Simulation summary

* Na₄Mg₂Al₂₀O₃₃F₂(0001) surface [R3̄m]: DFT-r2SCAN surface energy γ 0.28 J m⁻²